Simulation summary

HSE06+D3 gives CdAlSbTe (space group Pmn21) a volume per atom of 30.5 Å3/atom.
r2SCAN+U predicts that CaCoSi<sub>4</sub>O<sub>10</sub> (space group P4/ncc) has a volume per atom of 12.9 Å3/atom.
r2SCAN+rVV10 gives Ca<sub>3</sub>PtSn<sub>3</sub> (space group C2/m) a volume per atom of 26.5 Å3/atom.
HSE06 hybrid DFT predicts that Sr4SnN4 (space group P-1) has a volume per atom of 19.2 Å3/atom.